Calculated properties

HSE06 hybrid DFT gives w-GaN:Fe with Fe at 16.7% of cation sites (stress-free, Ga40Fe8N48 SQS supercell, one configuration) (remark: not checked against measurements; an electronic state is unsure) a k_t² of 1.6 %.
r2SCAN+rVV10 predicts that a single W adatom on Al(111) under 1.5% of biaxial compression has an adatom–Al bond length (shortest) at the lowest-barrier diffusion transition state of 2.36 Å, a transition-state height above the clean surface's topmost atom, for the lowest-barrier hop of 1.40 Å and an adatom local spin magnetic moment, magnitude, by Hirshfeld analysis at the saddle of the minimum-barrier hop of 1.41 μ_B.